compound; system; method; remark; total energy difference with respect to the polar Pca2_1 polymorph [meV per formula unit]
antipolar orthorhombic (Pbca) HfO2 with Ga on 18.8% of the cation sites and compensating vacancies on 4.69% of the O sites; stress-free, one quasi-random Hf26Ga6O61 cell; r²SCAN+rVV10; not checked against measurements; -11.0